{"formula": "inverse spinel cadmium orthostannate", "sg": "Imma", "xc": "PBEsol", "formation energy per atom [eV atom⁻¹]": -1.4}
{"formula": "hexagonal Na3Bi", "sg": "P63/mmc", "case": "(0001) surface, 9.6 Å film", "xc": "HSEsol", "electron affinity [eV]": 2.6}
{"formula": "RuMo", "sg": "P-6m2", "xc": "r²SCAN", "volume [Å³/atom]": 15}
{"formula": "Hf4ZrN5", "sg": "R-3m", "case": "neutral N vacancy (site 1 of 3), 30-atom cell", "xc": "PBEsol", "electronic DOS in a window of about ±0.4 eV centered on the Fermi energy [states/eV per atom]": 0.309}
{"formula": "willemite-II silicon nitride", "case": "neutral vacant Si site (Va_Si), 28-site supercell, μ_N at the N-rich limit", "xc": "PBEsol", "remark": "doubtful: it includes the strain energy of another functional's geometry", "formation enthalpy [eV]": 8.0}
{"formula": "ScLuB2O6", "sg": "R-3", "case": "substitutional Ca on the Lu site (Ca_Lu), site fraction 1/4", "xc": "PBE", "cell parameter a [Å]": 4.892, "c-axis lattice parameter [Å]": 16.06, "⟨d⟩ from the doped site to its 6 NNs [Å]": 2.370, "change in average atomic volume [%]": 1.355}
{"formula": "Al2BN3", "case": "two-dimensional (2D) nanosheet", "xc": "PBE+D4", "electron affinity [eV]": 1.9}
{"formula": "ordered Ge0.5Si0.5O2 (100) surface", "sg": "Cmmm", "case": "film thickness 12.3 Å", "xc": "PBE+D3(BJ)", "electron affinity [eV]": 5.5}